{"formula": "K2CuRhCl6", "sg": "Fm-3m", "xc": "r2SCAN+rVV10", "ρ [g/cm^3]": 3.43, "energy relative to competing phases [meV/atom]": 10, "cohesive energy [eV/atom]": 3.40}